Calculated properties

PbSnSSe in R3m, neutral Se-on-Sn antisite, 28-atom cell, from the pure elements
functional: MACE-MPA-0 (machine-learned potential)
formation energy: 1.75 eV

beta-NaFeO2-type LiInSe2, neutral Li antisite on the In site (Li_In), 32 atoms/cell
functional: DFT (PBEsol)
remark: doubtful: the moment doesn't fit the electron count, so bands are partly filled on this k-mesh
net spin moment of the cell: 1.228 μB
largest spin moment on one atom: 0.147 μB

CaSnSiO5 in C2/c, Nb atom occupying a Si lattice site (Nb_Si), substituted fraction x = 1/4
functional: DFT (PBEsol)
computed widest gap near the Fermi level: 3.000 eV
computed gap between filled and empty levels: 0.000 eV

CdZnSeTe in R3m, (11-20) surface, 12.7 Å film
functional: DFT (PBE)
remark: doubtful: it includes the strain energy of another functional's geometry
surface energy: 0.05 J/m2

ordered In1.5Al0.5O3 in R3, neutral In vacancy (V_In) (site 3 of 3), 40 atoms/cell
functional: DFT (PBE)
mean outward shift of the defect site's first shell of neighbours: 0.170 Å
largest shift of a host atom: 0.212 Å

ScIn3N4 in Pm-3m
functional: r2SCAN meta-GGA
elastic Debye temperature: 559.9 K

ordered Al0.75In0.25 in R-3m, biaxially strained by -1.5% in the (111) plane
functional: r²SCAN+rVV10
density of states within about 0.4 eV of the Fermi level: 0.390 states/eV per atom

Ta4MoS10 in Cm
functional: PBE+D3(BJ)
volume: 18.4 Å³/atom